Computed values

We ran CCSD(T)//PBE0-D3(BJ) on the gas-phase reaction PbEt → Pb + Et (remark: spin-orbit coupling is treated only roughly) and found that its bond dissociation enthalpy (BDE) at 298 K is 123.5 kJ/mol.
We ran ωB97M(2)//PBE0-D3(BJ) on the gas-phase reaction BBr3(NCMe) → BBr3 + MeCN (NCMe: acetonitrile) (remark: this method missed its lab check) and found that its bond dissociation enthalpy (BDE) at 298 K is 44.5 kJ/mol.
We ran PBE0-D3(BJ) on the gas-phase reaction AgI → Ag + I and found that its bond dissociation enthalpy (BDE) at 298 K is 230.3 kJ/mol and its ΔS(298 K, 1 bar) for the reaction is 89 J/(mol K).
When the gas-phase reaction Sn(SiMe3)4 → Sn(SiMe3)3 + SiMe3 is calculated with ωB97M(2)//PBE0-D3(BJ), the bond dissociation enthalpy (BDE) at 298 K is 288.8 kJ/mol.
When the gas-phase reaction InBr3(AsH3) → InBr3 + AsH3 is calculated with PBE0-D3(BJ) (remark: this method missed its lab check), the bond dissociation enthalpy (BDE) at 298 K is 53.3 kJ/mol and the ΔS(298 K, 1 bar) for the reaction is 134 J/(mol K).
We ran r2SCAN-D4//PBE0-D3(BJ) on the gas-phase reaction TiCl(NH2)3 → Ti(NH2)3 + Cl and found that its bond dissociation enthalpy (BDE) at 298 K is 461.9 kJ/mol.
When the gas-phase reaction Pd(acnac)2 → Pd(acnac) + acnac (acnac: 4-methylamino-3-penten-2-onato) is calculated with ωB97M-V//PBE0-D3(BJ) (remark: not checked against measurements; unsure, as CCSD(T) disagrees), the bond dissociation enthalpy (BDE) at 298 K is 346.6 kJ/mol, the Gibbs free energy of reaction at 298 K and 1 bar is 275 kJ/mol, the Gibbs free energy of reaction at 500 K and 1 bar is 225 kJ/mol and the Gibbs free energy of reaction at 700 K and 1 bar is 176 kJ/mol.
When the gas-phase reaction BiCl2(NiPr2) → BiCl2 + NiPr2 is calculated with CCSD(T)//PBE0-D3(BJ) (remark: not checked against measurements), the bond dissociation enthalpy (BDE) at 298 K is 191.3 kJ/mol.
We ran ωB97M-V//PBE0-D3(BJ) on the gas-phase reaction Ti(NH2)(OMe)3 → Ti(OMe)3 + NH2 (remark: not checked against measurements) and found that its bond dissociation enthalpy (BDE) at 298 K is 325.4 kJ/mol, its Gibbs free energy of reaction at 298 K and 1 bar is 269 kJ/mol, its Gibbs free energy of reaction at 500 K and 1 bar is 230 kJ/mol and its Gibbs free energy of reaction at 700 K and 1 bar is 192 kJ/mol.
We ran r2SCAN-D4//PBE0-D3(BJ) on the gas-phase reaction Ti(OMe)4(SMe2) → Ti(OMe)4 + Me2S (remark: not checked against measurements) and found that its bond dissociation enthalpy (BDE) at 298 K is 33.6 kJ/mol.
When the gas-phase reaction PMe2(NCO) → PMe2 + NCO is calculated with CCSD(T)//PBE0-D3(BJ) (remark: not checked against measurements), the bond dissociation enthalpy (BDE) at 298 K is 374.2 kJ/mol.
We ran CCSD(T)//PBE0-D3(BJ) on the gas-phase reaction Ga(OH) → Ga + OH (remark: not checked against measurements) and found that its bond dissociation enthalpy (BDE) at 298 K is 454.5 kJ/mol.
We ran r2SCAN-D4//PBE0-D3(BJ) on the gas-phase reaction Cu(OiPr) → Cu + OiPr (remark: not checked against measurements) and found that its bond dissociation enthalpy (BDE) at 298 K is 260.4 kJ/mol.
We ran ωB97M(2)//PBE0-D3(BJ) on the gas-phase reaction La(hfac)3 → La(hfac)2 + hfac (hfac: hexafluoroacetylacetonato) (remark: not checked against measurements) and found that its bond dissociation enthalpy (BDE) at 298 K is 472.1 kJ/mol.
When the gas-phase reaction ZrCp2(OtBu)2 → ZrCp2(OtBu) + OtBu is calculated with ωB97M-V//PBE0-D3(BJ) (remark: not checked against measurements), the bond dissociation enthalpy (BDE) at 298 K is 398.4 kJ/mol, the Gibbs free energy of reaction at 298 K and 1 bar is 337 kJ/mol, the Gibbs free energy of reaction at 500 K and 1 bar is 294 kJ/mol and the Gibbs free energy of reaction at 700 K and 1 bar is 250 kJ/mol.
We ran ωB97M(2)//PBE0-D3(BJ) on the gas-phase reaction CuCl(CNMe) → CuCl + CNMe (CNMe: methyl isocyanide) (remark: this method missed its lab check) and found that its bond dissociation enthalpy (BDE) at 298 K is 242.0 kJ/mol.